With GGA-PBEsol, we obtain for a neutral C vacancy in HfNbC2 (space group R-3m) (28-atom cell, from the pure elements) a defect formation enthalpy ΔH_f of 0.69 eV.
Calculations on a neutral silicon self-interstitial in β-Si3N4 (28-atom cell, N-rich growth conditions) with BLYP (remark: doubtful: it includes the strain energy of another functional's geometry) yield a defect formation enthalpy ΔH_f of 9.81 eV.
Calculations on a neutral sulfur-on-selenium antisite defect (site 3 of 5) in Cd6SSe5 (space group P3m1) (36-atom supercell, elemental reference states) with MACE-MPA-0 (machine-learned potential) yield a defect formation enthalpy ΔH_f of 0.00 eV.
Calculations on a neutral In-on-Ga antisite (next to 1 In and 3 S) in InGa3Se2S2 (space group P3m1) (32-atom cell, from the pure elements) with DFT-LDA (remark: doubtful: it includes the strain energy of another functional's geometry) yield a defect formation enthalpy ΔH_f of 0.05 eV.
Calculations on a neutral O vacancy (site 6 of 6) in HfZr3O8 (space group Pmm2) (24-atom cell, from the pure elements) with DFT-LDA yield a defect formation enthalpy ΔH_f of 6.65 eV.
With DFT-LDA, we obtain for a neutral silicon-on-germanium antisite defect (site 2 of 5) in SnSi4Ge5 (space group Imm2) (30-atom supercell, elemental reference states) (remark: doubtful: it includes the strain energy of another functional's geometry) a defect formation enthalpy ΔH_f of 0.08 eV.
With GGA-PBEsol, we obtain for a neutral nitrogen interstitial defect in Ti3Ag (space group P63/mmc) (24-atom cell, Ag-rich growth conditions) a defect formation enthalpy ΔH_f of -4.49 eV.
Calculations on a neutral hydrogen interstitial defect in In2GaN3 (space group P3m1) (36-atom supercell, elemental reference states) with DFT-LDA yield a defect formation enthalpy ΔH_f of 0.69 eV.
Calculations on a neutral oxygen vacancy (next to 1 Al and 1 Ta) in Al2TaNbN4O2 (space group P1) (30-atom supercell, elemental reference states) with MACE-MPA-0 (machine-learned potential) yield a defect formation enthalpy ΔH_f of 6.26 eV.
With GGA-PBE, we obtain for a neutral phosphorus vacancy (site 2 of 2) in Ga3AlP2As2 (space group R3m) (32-atom supercell, elemental reference states) a defect formation enthalpy ΔH_f of 3.01 eV.
Calculations on a neutral H interstitial in Co (space group Fm-3m) (27-atom cell, from the pure elements) with GGA-PBE (remark: doubtful: it includes the strain energy of another functional's geometry) yield a defect formation enthalpy ΔH_f of 0.37 eV.
With PET-OMat-S+D3(BJ) (machine-learned potential), we obtain for a neutral indium vacancy (site 1 of 2) in In2GaP3 (space group P3m1) (24-atom supercell, elemental reference states) a defect formation enthalpy ΔH_f of 4.04 eV.
Calculations on a neutral carbon interstitial defect in CuIrAl (space group Pmmm) (24-atom supercell, elemental reference states) with PET-MAD-S 1.6 (machine-learned potential) yield a defect formation enthalpy ΔH_f of 0.90 eV.
With PET-OMat-S (machine-learned potential), we obtain for a neutral cadmium vacancy (site 1 of 2) in Cd3ZnS2Te2 (space group Cmm2) (32-atom supercell, elemental reference states) a defect formation enthalpy ΔH_f of 2.17 eV.
With GGA-PBEsol, we obtain for a neutral scandium vacancy in L12 ScPd3 (32-atom cell, Pd-rich growth conditions) a defect formation enthalpy ΔH_f of 1.87 eV.
With GGA-PBEsol, we obtain for a neutral chromium-on-cobalt antisite defect in spinel CoCr2O4 (28-atom supercell, elemental reference states) a defect formation enthalpy ΔH_f of -1.07 eV.
Calculations on a neutral indium self-interstitial in 3R-CuInO2 (28-atom supercell, elemental reference states) with GGA-PBE (remark: doubtful: it includes the strain energy of another functional's geometry) yield a defect formation enthalpy ΔH_f of 2.66 eV.
With GGA-PBE, we obtain for a neutral Zr vacancy in monoclinic ZrO2 (space group P21/c) (24-atom cell, Zr-rich) (remark: doubtful: it includes the strain energy of another functional's geometry) a defect formation enthalpy ΔH_f of 16.78 eV.
With optB88-vdW, we obtain for a neutral molybdenum vacancy (next to 3 S and 3 Se) in WMo3S4Se4 (space group P3m1) (36-atom supercell, elemental reference states) (remark: doubtful: it includes the strain energy of another functional's geometry) a defect formation enthalpy ΔH_f of 5.30 eV.
Calculations on a neutral In-on-N antisite in rock-salt InN (space group Fm-3m) (32-atom cell, In-rich) with GGA-PBE (remark: doubtful: it includes the strain energy of another functional's geometry) yield a defect formation enthalpy ΔH_f of 8.77 eV.
With PW91, we obtain for a neutral selenium-on-tellurium antisite defect in Cd2SeTe (space group P3m1) (36-atom supercell, elemental reference states) (remark: doubtful: it includes the strain energy of another functional's geometry) a defect formation enthalpy ΔH_f of -0.52 eV.
Calculations on a neutral lithium interstitial defect in calcite CaCO3 (40-atom supercell, elemental reference states) with GGA-PBEsol yield a defect formation enthalpy ΔH_f of 1.08 eV.
Calculations on a neutral Ga vacancy in InGaAl2N4 (space group I-4) (40-atom cell, from the pure elements) with GGA-PBE (remark: doubtful: it includes the strain energy of another functional's geometry) yield a defect formation enthalpy ΔH_f of 7.00 eV.
With r²SCAN, we obtain for a neutral B vacancy (6-fold site) in α-B (space group R-3m) (48-atom cell, from the pure elements) a defect formation enthalpy ΔH_f of 4.58 eV.
Calculations on a neutral hafnium vacancy (next to 4 S and 2 Se) in a sheet of HfSSe (36-atom supercell, elemental reference states) with AM05 (remark: doubtful: it includes the strain energy of another functional's geometry) yield a defect formation enthalpy ΔH_f of 8.24 eV.
With LAK, we obtain for a neutral silicon vacancy in chalcopyrite BeSiN2 (32-atom supercell, elemental reference states) (remark: doubtful: it includes the strain energy of another functional's geometry) a defect formation enthalpy ΔH_f of 9.35 eV.
Calculations on a neutral aluminum-on-gallium antisite defect in GaAl2NAs2 (space group Imm2) (30-atom supercell, elemental reference states) with GGA-PBE yield a defect formation enthalpy ΔH_f of -0.87 eV.
With PET-OMat-S (machine-learned potential), we obtain for a neutral Pt vacancy (site 2 of 3) in PdPtGe (space group P1) (27-atom cell, from the pure elements) a defect formation enthalpy ΔH_f of 0.85 eV.
With GGA-PBE, we obtain for a neutral boron interstitial defect in δ-MoN (space group P63mc) (32-atom cell, Mo-rich growth conditions) a defect formation enthalpy ΔH_f of 3.70 eV.
With GGA-PBEsol, we obtain for a neutral arsenic-on-antimony antisite defect in Al4PAs2Sb (space group P-42m) (64-atom supercell, elemental reference states) (remark: doubtful: it includes the strain energy of another functional's geometry) a defect formation enthalpy ΔH_f of -0.91 eV.
With PET-OMAD-S (machine-learned potential), we obtain for a neutral Li interstitial in Na6SbBi (space group P-6m2) (24-atom cell, from the pure elements) a defect formation enthalpy ΔH_f of -0.15 eV.
Calculations on a neutral oxygen vacancy (next to 3 Mg and 1 Zn) in MgCdZnO3 (space group P3m1) (36-atom supercell, elemental reference states) with SevenNet-0 (machine-learned potential) yield a defect formation enthalpy ΔH_f of 5.57 eV.